Within WC, MgZn5Se2Te4 (P3m1, No. 156) (+2.25% [1-100] uniaxial strain) is found to have a computed band gap of 0.76 eV.
Al4NP2As (P3m1) (at 7.5 GPa) was studied in HSE03+SOC, where its computed band gap equals 0.55 eV.
Within evGW0@PBEsol, β-acetonitrile (C2H3N) (Cmc21) is found to have a computed band gap of 11.10 eV.
WSn3S4Se4 (Pm, No. 6) was studied in SCAN+rVV10, where its computed band gap equals 0.00 eV.
Within optB88-vdW, KNCO (R3m, No. 160) is found to have a computed band gap of 4.37 eV.
AgCd2AlSe4 (Cm, No. 8) (+1.5% [100] uniaxial strain) was studied in GLLB-SC, where its computed band gap equals 1.22 eV.
C14H6Br2O2 (P-1, No. 2) (at a pressure of 4 GPa) was studied in r2SCANh, where its computed band gap equals 1.73 eV.
Within HSE, Ga2GeTe (Fdd2) (I-42d order) is found to have a computed band gap of 1.04 eV.
As2Ga2S3Te3 (R3m) (-1% biaxial strain in the (0001) plane) was studied in rev-vdW-DF2, where its computed band gap equals 0.00 eV.
Within GGA-PBEsol, C (C2/m) (+0.5% uniaxial strain along [100]) is found to have a computed band gap of 3.57 eV. Experimentally, unstrained C (diamond, Fd-3m) has a band gap of 5.3 eV (0 K).
Sn2BO3Br (P321) (on the lattice of Pb2BO3Br) was studied in r²SCAN, where its computed band gap equals 3.00 eV.
NaAg3HfTe4 (P-43m) (+1.6% uniaxial strain along [001]) was studied in AK13, where its computed band gap equals 2.40 eV.
Within HSE, TiNbRh6Pb4 (Cmmm, No. 65) is found to have a computed band gap of 0.00 eV.
Within MN15, AgAuZnSiSe4 (I-4, No. 82) is found to have a computed band gap of 2.39 eV.
IrAlO4 (Cmmm, No. 65) was studied in HSEsol, where its computed band gap equals 0.00 eV.
rutile-type PdF2 (P42/mnm) (started as rutile) was studied in HSE12s (remark: doubtful), where its computed band gap equals 0.79 eV.
La4PSbAs2 (Cmmm, No. 65) (ε_biax = -2.25% in the (001) plane, all other strains zero) was studied in HSE, where its computed band gap equals 0.00 eV.
FeRh6Pd (Pmm2, No. 25) was studied in HISS (remark: not the ground state), where its computed band gap equals 0.00 eV.
TiMo2Se2Te4 (P-6m2) was studied in LDA, where its computed band gap equals 0.00 eV.
Within B3LYP, BaSn2 (Pnma, No. 62) is found to have a computed band gap of 0.95 eV.
Pb6S2SeTe3 (C2/m, No. 12) was studied in HSE, where its computed band gap equals 1.04 eV.
C4H6AuF6N2P (Pa-3) was studied in HSE06+D3(BJ), where its computed band gap equals 5.86 eV.
HfTaSeTe3 (Pm, No. 6) (under biaxial strain of -2% in the (001) plane) was studied in HSE, where its computed band gap equals 0.00 eV.
C8H10N2O6 (P1, No. 1) (-2.4% [100] uniaxial strain) was studied in HSE06+D3(BJ), where its computed band gap equals 4.43 eV.